Ge2Ga2Se5 (space group P-3m1, trigonal) was studied in rev-vdW-DF2, where its lattice parameter along the a axis equals 3.837 Å, its lattice parameter c equals 15.68 Å, its ρ_calc equals 5.647 g cm⁻³ and its mean nearest-neighbour distance equals 2.652 Å.
Y2CdZrO6 (space group P2_1/c, monoclinic) was studied in PBE, where its lattice parameter along the a axis equals 9.149 Å, its lattice constant b equals 5.375 Å, its lattice parameter c equals 5.753 Å, its ρ_calc equals 5.606 g cm⁻³, its mean nearest-neighbour distance equals 2.158 Å and its interaxial angle β in the conventional cell equals 91.20 °.
Within PBE, ordered Si3.5Ge1.5C2 (space group R3m, rhombohedral) is found to have a lattice parameter along the a axis of 3.305 Å, a lattice parameter c of 62.93 Å, a ρ_calc of 3.870 g cm⁻³, a mean nearest-neighbour distance of 2.012 Å, a shortest Ge nearest-neighbour distance of 2.307 Å and a maximum first-shell Ge–neighbour separation r_max of 2.420 Å.
Within PBE+D3(BJ), Sn3S2Se4 (space group P3m1, trigonal) is found to have a lattice parameter along the a axis of 3.778 Å, a lattice parameter c of 17.79 Å, a ρ_calc of 5.559 g cm⁻³ and a mean nearest-neighbour distance of 2.668 Å.
Ti2ReMoS8 (space group P3m1) was studied in PBE+D3(BJ), where its lattice parameter along the a axis equals 3.235 Å, its lattice parameter c equals 23.41 Å, its ρ_calc equals 4.965 g cm⁻³ and its mean nearest-neighbour distance equals 2.405 Å.
NbMo3S3Se2Te3 (space group Pm, monoclinic) (+0.75% uniaxial strain along [100]) was studied in PBE+D3(BJ), where its lattice parameter along the a axis equals 5.814 Å, its lattice constant b equals 3.266 Å, its lattice parameter c equals 13.13 Å, its ρ_calc equals 6.785 g cm⁻³, its mean nearest-neighbour distance equals 2.513 Å and its shortest Se nearest-neighbour distance equals 2.521 Å.
Within PBEsol, CsRbOs4O12 (space group I-4m2, tetragonal) is found to have a lattice parameter along the a axis of 7.151 Å, a lattice parameter c of 10.11 Å, a ρ_calc of 7.525 g cm⁻³ and a mean nearest-neighbour distance of 2.028 Å.
ordered Ta0.5Nb0.5N (space group Pmm2, orthorhombic) (+2.4% biaxial strain in the (100) plane) was studied in PBE, where its lattice parameter along the a axis equals 2.868 Å, its lattice constant b equals 3.028 Å, its lattice parameter c equals 15.73 Å, its ρ_calc equals 11.01 g cm⁻³, its mean nearest-neighbour distance equals 2.255 Å and its shortest Ta nearest-neighbour distance equals 2.237 Å.
Within PBE, Ho3Co8Sn4 (space group P6_3mc, hexagonal) is found to have a lattice parameter along the a axis of 8.881 Å and a lattice parameter c of 7.422 Å.
LiSbTi2S6 (space group R3, rhombohedral) was studied in PBE, where its lattice parameter along the a axis equals 6.281 Å, its lattice parameter c equals 17.83 Å, its ρ_calc equals 3.408 g cm⁻³, its mean nearest-neighbour distance equals 2.428 Å, its shortest S nearest-neighbour distance equals 2.379 Å and its maximum first-shell S–neighbour separation r_max equals 2.771 Å.
ordered Mg0.5Zn0.5O (space group P4mm, tetragonal) (-0.75% uniaxial strain along [001]) was studied in PBEsol, where its lattice parameter along the a axis equals 3.011 Å, its lattice parameter c equals 12.62 Å, its ρ_calc equals 5.299 g cm⁻³, its mean nearest-neighbour distance equals 2.096 Å, its shortest Mg nearest-neighbour distance equals 2.080 Å and its maximum first-shell Mg–neighbour separation r_max equals 2.129 Å.
SnSi2 (space group Imma, orthorhombic) (at 3 GPa) was studied in PBEsol, where its lattice parameter along the a axis equals 3.959 Å, its lattice constant b equals 12.18 Å, its lattice parameter c equals 5.757 Å, its ρ_calc equals 4.184 g cm⁻³, its mean nearest-neighbour distance equals 2.400 Å and its shortest interatomic distance involving Sn equals 2.556 Å.
WMoS3Se (space group Cm, monoclinic) (-0.75% biaxial strain in the (100) plane) was studied in r2SCAN+D3(BJ), where its lattice parameter along the a axis equals 12.72 Å, its lattice constant b equals 3.179 Å, its lattice parameter c equals 5.505 Å, its ρ_calc equals 6.855 g cm⁻³, its mean nearest-neighbour distance equals 2.416 Å and its shortest W nearest-neighbour distance equals 2.392 Å.
Within LDA, a nanosheet of GeTe is found to have a lattice parameter along the a axis of 3.940 Å, a mean nearest-neighbour distance of 2.720 Å and a thickness d from the bottommost to the topmost atom of 3.378 Å.
Co3NiSi8 (space group Cmmm, orthorhombic) (at 4 GPa) was studied in PBE, where its lattice parameter along the a axis equals 7.550 Å, its lattice constant b equals 10.66 Å, its lattice parameter c equals 3.762 Å, its ρ_calc equals 5.048 g cm⁻³, its mean nearest-neighbour distance equals 2.297 Å and its shortest Ni nearest-neighbour distance equals 2.324 Å.
Within PBEsol, CaSrZr2O6 (space group P4/mmm, tetragonal) (at 10 GPa) is found to have a lattice parameter along the a axis of 4.044 Å, a lattice parameter c of 8.087 Å, a ρ_calc of 5.100 g cm⁻³, a mean nearest-neighbour distance of 2.184 Å, a shortest O nearest-neighbour distance of 2.006 Å and a maximum first-shell O–neighbour separation r_max of 2.037 Å.